| Crystal | Symmetry | Method | K$_0$ [GPa] |
|---|---|---|---|
| triclinic Ag$_3$(SO$_4$)$_4$ | #2 | DFT-r2SCAN | 16 |